Calculated properties

| Crystal | Symmetry | System | Functional | Volume per atom [A^3/atom] |
|---|---|---|---|---|
| TaNbO5 | #107 | at a pressure of 8 GPa | DFT-PBE | 18.2 |
| Mn7Zn5B3 | #51 | - | DFT-PBE | 11.4 |